First-principles data

Task: estimate the HISS result for a (0001) slab of Mg<sub>3</sub>Au<sub>2</sub>Ag<sub>2</sub> in No. 166 (20.1 Å film) (remark: doubtful).
Answer: density of states N(E) averaged over approximately E<sub>F</sub> ± 0.2 eV 0.221 states/eV per atom

Q: What does r2SCAN+SOC give for neutral Pt<sub>Cu</sub> in Ba<sub>3</sub>Pt<sub>7</sub>Cu<sub>2</sub> in No. 166 (36-atom cell)?
A: The density of states N(E) averaged over approximately E<sub>F</sub> ± 0.4 eV is 0.455 states/eV per atom.

Task: estimate the r2SCAN+rVV10 result for LiH2OCl in Pmma.
Answer: computed width of the largest electronic gap close to E<sub>F</sub> 6.091 eV and computed ε(lowest unoccupied) − ε(highest occupied) 6.091 eV

Task: estimate the DFT (r2SCAN) result for Te<sub>Se</sub> (site 1 of 3) in a sheet of GaSe (1 in 18).
Answer: CBM depth below vacuum 3.47 eV

Task: estimate the hybrid DFT (HSE06) result for neutral v<sub>La</sub> in LaAg<sub>3</sub>In<sub>2</sub> in No. 194 (36-atom cell, from the pure elements) (remark: doubtful: it includes the strain energy of another functional's geometry).
Answer: energy of formation 3.11 eV

Q: What does mBEEF give for Rb<sub>4</sub>Au<sub>2</sub>O in No. 12?
A: The conduction-band effective mass is 0.72 m₀.

Task: estimate the PBEsol+U result for GdCoSi3 in Fmm2.
Answer: density of states N(E) averaged over approximately E<sub>F</sub> ± 0.4 eV 0.319 states/eV per atom, electron spin polarization in an energy window around E<sub>F</sub> 4.04 % and largest on-site spin moment 6.889 μ_B

Task: estimate the r2SCAN+rVV10 result for the (101) surface of Pt4Ag in I4/m (9.9 Å film).
Answer: surface energy per unit area 2.42 J m-2

Q: What does DFT (r2SCAN) give for Zr<sub>3</sub>Ru<sub>4</sub>Ga in No. 166?
A: The unit-cell parameter a is 4.522 Å and the unit-cell parameter c is 22.13 Å.

Task: estimate the PBEsol+DMFT result for neutral Cr<sub>Cu</sub> in Cu<sub>2</sub>Cr<sub>3</sub>SbSe<sub>8</sub> in No. 166 (28-atom cell).
Answer: maximum long-time d-shell magnetic moment in the paramagnetic phase 4.312 μ_B and instantaneous d-shell moment (maximum over sites) 4.406 μ_B

Q: What does mBEEF give for a sheet of TiTe<sub>2</sub> in No. 166 (2 layers)?
A: The density of states N(E) averaged over approximately E<sub>F</sub> ± 0.2 eV is 0.403 states/eV per atom.

Q: What does hybrid DFT (HSE06) give for Sb<sub>Se</sub> (site 4 of 6) in a sheet of PdZrWSe<sub>6</sub> (1 in 18) (remark: doubtful: the cell isn't fully relaxed)?
A: The substitution energy is 0.62 eV.